compound, symmetry, case, method, remark, result
HfTa4NbN6, Cm, -, SevenNet-0 (machine-learned potential), doubtful: the cell and its end members may not have kept one structure, formation energy referenced to the C2/m phases of HfNb5N6 and HfTa5N6 -4.640 meV/atom
alpha-cristobalite GeO2, P41212, "(001) surface, 14.4 Å film", PBE, -, ionisation energy 8.03 eV